Computed values

## rhombohedral Sr₂CaPt₇Al₂ [R3̄m, no. 166], Pb(Al) center, 12.5% Pb
DFT-PBEsol results
density of states within about 0.4 eV of the Fermi level: 0.404 states/eV per atom

## trigonal HfP₂O₆F₂ [P3̄m1, no. 164]
rVV10 results
bulk modulus: 39 GPa

## orthorhombic BaPbSr₂Hf₂S₈ [Amm2, no. 38]
vdW-DF3-opt2 results
remark: doubtful: it includes the strain energy of another functional's geometry
energy of mixing from BaSrHfS4 and PbSrHfS4 in the Cmmm structure: -2.437 meV/atom

## Cs2TlRhCl6 [Fm-3m], Se substituting for Cl, 1 in 24
TASK results
net spin moment of the cell: 1 μB
largest spin moment on one atom: 0.418 μB

## rhombohedral BaNi₃ [R3̄m, no. 166]
DFT-PBEsol results
volume: 18.7 Å³ per atom

## tetragonal MgRh₂Ni [I4̄m2, no. 119], neutral Nᵢ center, 32-atom cell, from the pure elements
DFT-HSE06 results
remark: doubtful: it includes the strain energy of another functional's geometry
defect formation energy: 0.73 eV

## cubic Hf₃ZrCN₃ [Pm3̄m, no. 221], Cl(N) center, 1 in 12
DFT-PBEsol results
density of states within about 0.4 eV of the Fermi level: 0.278 states/eV per atom

## Ta₈Pd, (100) thin film, about 10 Å thick, with V for the outermost Ta
DFT-PBEsol results
net moment: 0.45 μB per atom